DFT results

We ran optB88-vdW on a 2D sheet of ordered Cd0.5Zn0.5Cl2 (in-plane εxx = εyy = +2%) (remark: without LO-TO splitting) and found that its highest zone-center phonon frequency is 230 cm-1.